Computed values

With MACE-MPA-0 (machine-learned potential), we obtain for orthorhombic B2Fe5Pd (Immm) a lowest q = 0 optical phonon frequency ν_opt (minus sign if imaginary) of 106.2 cm^-1.

Calculations on tetragonal InNi2Ti2 (P4/mbm) with MACE-MPA-0 (machine-learned potential) yield a lowest q = 0 optical phonon frequency ν_opt (minus sign if imaginary) of 80.72 cm^-1.

With PET-MAD-S 1.6 (machine-learned potential), we obtain for rhombohedral Al5As2N2P (R3m) a lowest q = 0 optical phonon frequency ν_opt (minus sign if imaginary) of 59.43 cm^-1.

Calculations on tetragonal InMgPbSn (P4mm) with SevenNet-l3i5 (machine-learned potential) (remark: doubtful: it relaxed to a cell whose proportions differ from the given one's by over 8%) yield a lowest q = 0 optical phonon frequency ν_opt (minus sign if imaginary) of 28.49 cm^-1.